Q: What does PBEsol+DMFT give for Mn4Cr3Ru (space group Pmmm)?
A: The max. long-lived d moment (PM state) is 1.488 Bohr magnetons, the largest instantaneous d-shell magnetic moment is 2.387 Bohr magnetons and the mass enhancement factor is 1.994.

Q: What does PBEsol+DMFT give for LaMnSbO6 (space group P312, no. 149)?
A: The max. long-lived d moment (PM state) is 2.973 Bohr magnetons and the largest instantaneous d-shell magnetic moment is 3.171 Bohr magnetons.

Task: estimate the PBEsol+DMFT result for SrFe2In3 (space group Cmcm) (remark: not the ground state).
Answer: max. long-lived d moment (PM state) 2.268 Bohr magnetons and largest instantaneous d-shell magnetic moment 2.565 Bohr magnetons

Task: estimate the PBEsol+DMFT result for the ScFeSi(1 0 0) surface (space group P4/nmm, no. 129) (film thickness 9.7 Å).
Answer: max. long-lived d moment (PM state) 0.760 Bohr magnetons, largest instantaneous d-shell magnetic moment 1.824 Bohr magnetons and mass enhancement factor 1.432

Q: What does PBEsol+DMFT give for the (11-20) surface of TlNiGaF6 (space group P312) (10.4 Å film)?
A: The max. long-lived d moment (PM state) is 1.935 Bohr magnetons and the largest instantaneous d-shell magnetic moment is 1.952 Bohr magnetons.

Q: What does PBEsol+DMFT give for the HfMn2P2(1 0 0) surface (space group I4/mmm, no. 139) (film thickness 5.7 Å)?
A: The max. long-lived d moment (PM state) is 2.850 Bohr magnetons and the largest instantaneous d-shell magnetic moment is 3.167 Bohr magnetons.

Task: estimate the PBEsol+DMFT result for the Zr2TiN(0 1 0) surface (space group Immm, no. 71) (film thickness 8.1 Å).
Answer: max. long-lived d moment (PM state) 0.170 Bohr magnetons, largest instantaneous d-shell magnetic moment 1.608 Bohr magnetons and mass enhancement factor 1.085

Q: What does PBEsol+DMFT give for a neutral sulfur interstitial (S_i) in Y2MnZrS6 (space group R3, no. 146) (supercell of 30 atoms)?
A: The max. long-lived d moment (PM state) is 4.750 Bohr magnetons and the largest instantaneous d-shell magnetic moment is 4.777 Bohr magnetons.